DFT results

r2SCAN meta-GGA predicts that a sheet of As2Se3 (-1.2% biaxial strain in its plane) has an electron affinity of 4.29 eV.

DFT (PBEsol) predicts that Bi1 Nb1 O6 Pb2 (#38) has a hole mass (harmonic mean over directions) of 0.613 m_e.

HSE06 hybrid DFT gives Ga1 Ni1 Ta1 (#63) (remark: doubtful: it includes the strain energy of another functional's geometry) a formation energy of -0.34 eV/atom.

SOGGA11 predicts that Pb2 S1 Se5 Zn4 (#156) has a volume of 28.3 Å³/atom.